DFT results

optB88-vdW predicts that rhombohedral ordered Ga0.2In0.8As0.6P0.4 in No. 160 (remark: doubtful: it includes the strain energy of another functional's geometry) has an E_f of -0.20 eV/atom.

r²SCAN+SOC predicts that rhombohedral Ti4WV3C4 in No. 160 has an E_f of -0.56 eV/atom.